First-principles data

LDA gives beta-Sn (I4₁/amd) (ε_biax = -2% in the (110) plane) a frequency of the lowest Γ-point optical mode (negative values denote imaginary frequencies) of 44.35 1/cm.

r2SCAN gives YPt3P (P4mm) (-3% biaxial strain in the (001) plane, other dimensions held) a frequency of the lowest Γ-point optical mode (negative values denote imaginary frequencies) of 87.06 1/cm.

rVV10 predicts that C₂H₃CuClN (P2₁/m) (cell parameters taken from C₂H₃AuClN) has a frequency of the lowest Γ-point optical mode (negative values denote imaginary frequencies) of 29.32 1/cm.

PBEsol gives MgCd₃Se₄ (P4̄3m) a frequency of the lowest Γ-point optical mode (negative values denote imaginary frequencies) of 38.40 1/cm, a direction-averaged lattice contribution to the thermal conductivity at 300 K of 5.542 W/m·K and a directionally averaged lattice thermal conductivity at 300 K without isotope scattering of 5.630 W/m·K.